PET-OMAD-S+D3(BJ) (machine-learned potential) predicts that AgH₄MoNS₄ [I4̄] has a volume per atom of 14.7 Å³/atom. DFT (PBEsol) predicts that BaSr3Mg2As4 [Cm] (on the lattice of BaSr3Mg2P4) has a lowest optical phonon frequency at Γ (imaginary shown as negative) of 66.66 1/cm. HSE06 hybrid DFT predicts that GaAsO₃ [R3m] has a formation energy of -1.53 eV atom⁻¹. PET-MAD-S 1.6 (machine-learned potential) gives CdHg₃SSe₃ [Pm] a Hill shear modulus of 13.53 GPa, a Young's modulus (Voigt–Reuss–Hill average) of 37.15 GPa, a highest Gamma-point phonon wavenumber of the calculated cell of 247.7 1/cm, an alloy formation enthalpy from the Pm parent compounds Cd₄SSe₃ and Hg₄SSe₃ of 1.627 meV/atom, a Poisson's ratio from the Hill-averaged bulk and shear moduli of 0.373 and a speed of sound (longitudinal, polycrystalline) of 3.058 km/s. DFT (PBEsol) gives KLi₂SbSe₃S [Cm] (remark: without LO-TO splitting) a highest Γ-point phonon frequency of 357 1/cm. As measured, unstrained ZnO (wurtzite, P63mc) has a band gap of 3.2 eV. AM05 gives rock-salt ZnO [Fm-3m] (+1.5% biaxial strain in the (110) plane, other dimensions held) a calculated min. direct gap of 2.051 eV. DFT-LDA gives InGa₆As₅Sb₂ [Imm2] (-1% biaxial strain in the (001) plane) a calculated energy band gap of 0.00 eV. DFT (PBEsol) gives RuNiGaAl [Pmmm] a calculated energy band gap of 0.00 eV. r²SCAN-L gives YCoAl₅ [P4/mmm] (on the lattice of ScCoAl5) an average DOS within approximately ±0.2 eV of the Fermi level of 0.266 states/eV per atom. N12 predicts that NaPS₂ [C2/c] has a lowest optical phonon frequency at Γ (imaginary shown as negative) of -81.52 1/cm, an ε∞ (isotropic average) of 6.197 and an orientationally averaged refractive index in the long-wavelength limit of 2.490. HISS predicts that MoPd₃ [Pmmn] has a volume per atom of 14.6 Å³/atom. HSE06 hybrid DFT gives NbRhCu₄ [F4̄3m] (at 6 GPa) a calculated energy band gap of 0.00 eV. r2SCAN meta-GGA gives ScIn₂Ga₂N₅ [Imm2] a volume per atom of 13.6 Å³/atom. DFT (PBEsol) gives BaCaN4 [C2] (-2% biaxial strain in the (001) plane) a volume per atom of 14.7 Å³/atom. HISS gives VCu₄ [C2/m] (remark: not the ground state) an average DOS within approximately ±0.4 eV of the Fermi level of 0.229 states/eV per atom and a largest atomic spin magnetic moment of 2.512 μ_B. DFT (PBEsol) predicts that Cd4SeS2Te [Pm] has an effective mass of electrons of 0.08 mₑ. r2SCAN meta-GGA predicts that Ta8Ni3C [P422] (remark: without LO-TO splitting) has a highest Γ-point phonon frequency of 356 1/cm. HISS gives YFClI [R3m] a calculated energy band gap of 4.17 eV. optB88-vdW gives ReSSe [P-3m1] a lowest optical phonon frequency at Γ (imaginary shown as negative) of 16.75 1/cm. DFT (PBEsol) gives Ti4C2PS [P-6m2] (remark: without LO-TO splitting) a highest Γ-point phonon frequency of 608 1/cm. DFT (PBEsol) gives ZrRuAl [P6̄2m] a volume per atom of 16.7 Å³/atom. BEEF-vdW gives ZnAl₂SiN₄ [I4̄2m] (on the lattice of ZnAl2GeN4) a lowest optical phonon frequency at Γ (imaginary shown as negative) of 202.6 1/cm. DFT (PBEsol) predicts that ScTa₃Zr₂ [P6̄2m] has an out-of-plane (c-axis) ρλ product of 10.31 10⁻¹⁶ Ω m². DFT (PBEsol) gives Ta2W3Mo4 [P-3m1] (remark: doubtful) an average DOS within approximately ±0.2 eV of the Fermi level of 0.425 states/eV per atom.